First-principles data

| Formula | Symmetry | Case | Method | Remark | ∫(ρ↑ − ρ↓) dV over the atom's Voronoi cell [electrons] |
|---|---|---|---|---|---|
| HfO2 | Pca21 | Si on Hf's site next to Si on Hf's site, charge -1, spin 1/2, about C1 symmetry, nucleus: Hf with 7 O at 2.05 to 2.68 Å, 3.24 Å from the atom with the most spin | DD-PBE0 on HSE06 geometries | this charge is never the stable one; the electron may be partly the host's own | 0.006 |